Computed values

| Formula | Symmetry | System | Method | Result |
|---|---|---|---|---|
| AgCuInGaTe$_{4}$ | I-4, No. 82 | interstitial F atom ($\mathrm{F_{i}}$) | the study of a defect (r2SCAN+rVV10, against HSE06's band edges) | defect's formation energy in mid-gap, under the growth that favours it 0.79 eV; interstitial's formation energy in mid-gap, from its element -2.76 eV |
| MgCdGe$_{2}$As$_{4}$ | I-4, No. 82 | interstitial Zn atom ($\mathrm{Zn_{i}}$) | the study of a defect (r2SCAN+rVV10, against HSE06's band edges) | defect's formation energy in mid-gap, under the growth that favours it 2.07 eV; interstitial's formation energy in mid-gap, from its element 1.39 eV |
| Cu$_{2}$ZnSiTe$_{2}$S$_{2}$ | C2, No. 5 | Sb dopant on a Te site (SbTe) | the study of a defect (r2SCAN, against HSE06's band edges) | defect's formation energy in mid-gap, under the growth that favours it 0.94 eV |
| La3YO6 | R-3 | interstitial Cu | the study of a defect (r2SCAN, against HSE06's band edges) | defect's formation energy in mid-gap, under the growth that favours it 1.75 eV; interstitial's formation energy in mid-gap, from its element 1.75 eV |
| Mg$_{2}$CdSeS$_{2}$ | Cmc2$_{1}$, No. 36 | interstitial Cu atom ($\mathrm{Cu_{i}}$) | the study of a defect (r2SCAN+rVV10, against HSE06's band edges, with one trapped carrier's self-interaction removed) | defect's formation energy in mid-gap, under the growth that favours it 0.95 eV; interstitial's formation energy in mid-gap, from its element 0.95 eV |
| InGa7Sb8 | F-43m | interstitial S | the study of a defect (r2SCAN+rVV10, against HSE06's band edges) | defect's formation energy in mid-gap, under the growth that favours it 2.13 eV; interstitial's formation energy in mid-gap, from its element 1.00 eV |
| MgZnSi$_{2}$As$_{4}$ | I-4, No. 82 | Rh dopant on a Si site (RhSi) | the study of a defect (r2SCAN, against HSE06's band edges) | defect's formation energy in mid-gap, under the growth that favours it 2.63 eV; defect's formation energy in mid-gap on its cheapest site, under the growth that favours it 2.63 eV |
| realgar (As4S4) | P21/c | In on As's site | the study of a defect (r2SCAN+rVV10, against HSE06's band edges) | defect's formation energy in mid-gap, under the growth that favours it 1.32 eV |
| ZnTe | P6$_{4}$22, No. 181 | interstitial Ni atom ($\mathrm{Ni_{i}}$) | the study of a defect (r2SCAN+rVV10, against HSE06's band edges) | defect's formation energy in mid-gap, under the growth that favours it 1.02 eV; interstitial's formation energy in mid-gap, from its element 0.94 eV |
| Ga$_{3}$AlP$_{4}$ | I-42m, No. 121 | interstitial Cu atom ($\mathrm{Cu_{i}}$) | the study of a defect (r2SCAN, against HSE06's band edges) | defect's formation energy in mid-gap, under the growth that favours it 1.56 eV; interstitial's formation energy in mid-gap, from its element 1.56 eV |
| Cu3PSe2S2 | Pmn21 | Ni on Cu's site | the study of a defect (r2SCAN, against HSE06's band edges) | defect's formation energy in mid-gap, under the growth that favours it 0.72 eV |
| MgCdZn$_{2}$Se$_{4}$ | I-42m, No. 121 | interstitial Li atom ($\mathrm{Li_{i}}$) | the study of a defect (r2SCAN+rVV10, against HSE06's band edges) | defect's formation energy in mid-gap, under the growth that favours it 0.09 eV; interstitial's formation energy in mid-gap, from its element -1.31 eV |